Calculated properties

| Crystal | Symmetry | System | Method | Nearest O–Cu separation [Å] |
|---|---|---|---|---|
| copper (Cu) | Fm-3m, No. 225 | Ir-O pair (Ir on Cu's site and interstitial O), separated by 3.16 Å, 3 host atoms adjacent to both, 6 Cu around O, 108-site supercell | r2SCAN | 1.96 |